{"compound": "SiH3(NEt2) adsorbed on amorphous SiO2 with 4.1 OH per nm²", "system": "non-dissociative adsorption, θ = 0.69 nm⁻²", "method": "RPBE-D3//r²SCAN+rVV10", "remark": "the same calculation in r2SCAN+rVV10 missed its lab check; one small patch, and a learned potential made the glass; the surface is metastable, as it has a lower form", "Ead (negative values indicate attraction to the surface) [eV]": -0.94}
{"compound": "BuOH adsorbed on amorphous Al2O3 with 7.2 OH per nm²", "system": "non-dissociative adsorption, θ = 0.90 nm⁻²", "method": "RPBE-D3//r²SCAN+rVV10", "remark": "not checked against measurements; one small patch, and a learned potential made the glass; the surface is metastable, as it has a lower form", "Ead (negative values indicate attraction to the surface) [eV]": -1.18}
{"compound": "F adatom on Ir(211) already carrying 16.4 Si atoms/nm²", "system": "1.09 nm² surface supercell", "method": "RPBE//rev-vdW-DF2", "remark": "the same calculation in rev-vdW-DF2 missed its lab check on clean surfaces; the surface itself rearranges; the layer is metastable", "adsorption energy, with more negative values meaning stronger binding [eV]": -5.09, "adsorption energy relative to that on the clean surface (positive = destabilized) [eV]": -1.31}
{"compound": "adsorption system of SiH₄ on hydroxylated HfO₂(001) (monoclinic phase), 7.6 bridging OH nm^-2", "system": "non-dissociative adsorption, θ = 0.95 nm⁻²", "method": "rev-vdW-DF2//r²SCAN+rVV10", "remark": "not checked against measurements", "Ead (negative values indicate attraction to the surface) [eV]": -0.27}